1. trigonal CV2 (P-3m1, No. 164), +2.4% uniaxial strain along [11-20], other dimensions held: LDA (remark: without LO-TO splitting) highest zone-center phonon frequency 714 cm⁻¹
2. Ba2PtAu (Amm2): PBEsol (remark: without LO-TO splitting) highest zone-center phonon frequency 109 cm⁻¹